First-principles data

## cubic AuMg7 (Fm-3m)
BEEF-vdW results
remark: doubtful
DOS near E_F (about ±0.4 eV): 0.485 states/eV per atom

## tetragonal Pt2RhZn4 (I4/mmm)
rev-vdW-DF2 results
DOS near E_F (about ±0.4 eV): 0.294 states/eV per atom

## cubic BHf4N3 (Pm-3m), neutral vacant hafnium site (next to 6 N), simulation box of 32 atoms
optPBE-vdW results
DOS near E_F (about ±0.4 eV): 0.216 states/eV per atom

## fcc palladium, silicon at a substitutional site, 1 in every 27 substituted
HSE06 results
DOS near E_F (about ±0.4 eV): 1.149 states/eV per atom

## monoclinic O8SrV3 (C2/m)
LDA results
DOS near E_F (about ±0.4 eV): 0.328 states/eV per atom
spin polarisation of the electronic states near the Fermi level: 77.47 %
largest atomic spin magnetic moment: 0.773 Bohr magnetons

## Hf4Ti2Al3C3 (C2/c), neutral Al vacancy (site 2 of 2), 24-atom cell
PBEsol results
DOS near E_F (about ±0.4 eV): 0.483 states/eV per atom

## tetragonal Ba2CaMg3 (P4/mmm), zirconium substituting for calcium, 11.1% Zr-doped
TASK results
DOS near E_F (about ±0.4 eV): 0.828 states/eV per atom

## orthorhombic AgPd2Y5 (Fmmm), neutral vacant yttrium site (3-fold site), simulation box of 32 atoms
r2SCAN results
DOS near E_F (about ±0.4 eV): 1.019 states/eV per atom

## tetragonal Sn3U (P4/mmm), neutral vacant tin site (site 2 of 2), simulation box of 32 atoms
PBEsol results
DOS near E_F (about ±0.4 eV): 1.718 states/eV per atom
spin polarisation of the electronic states near the Fermi level: 1.22 %
net spin magnetization integrated over the cell: 0.887 Bohr magnetons
largest atomic spin magnetic moment: 1.923 Bohr magnetons

## monoclinic S3SeSnZr (Cm), bromine substituting for sulfur (site 4 of 6), 16.7% Br-doped
r²SCAN+D3(BJ) results
DOS near E_F (about ±0.4 eV): 0.168 states/eV per atom

## hexagonal Sb6Ti6Zr (P6/mmm), hafnium substituting for titanium, 1 in every 12 substituted
BEEF-vdW results
DOS near E_F (about ±0.4 eV): 0.624 states/eV per atom

## ThSi2-type yttrium disilicide (I4_1/amd)
HSE12s results
DOS near E_F (about ±0.4 eV): 0.380 states/eV per atom

## tetragonal NbSeSi (P4/nmm), arsenic substituting for silicon, 1 in every 8 substituted
r²SCAN+D3(BJ) results
DOS near E_F (about ±0.4 eV): 0.394 states/eV per atom

## tetragonal Nb5Te4 (I4/m), manganese substituting for niobium (7-fold site), 1 in every 15 substituted
r2SCAN results
DOS near E_F (about ±0.4 eV): 0.473 states/eV per atom
spin polarisation of the electronic states near the Fermi level: -6.86 %
net spin magnetization integrated over the cell: 3.292 Bohr magnetons
largest atomic spin magnetic moment: 4.126 Bohr magnetons

## BaPd4BiP2 (P4/mmm), Sb substituting for Bi, 1 in 4
HSE06 results
DOS near E_F (about ±0.4 eV): 0.459 states/eV per atom

## orthorhombic Mo3NbTa4 (Pmmm), neutral oxygen interstitial, simulation box of 32 atoms
LDA results
DOS near E_F (about ±0.4 eV): 0.777 states/eV per atom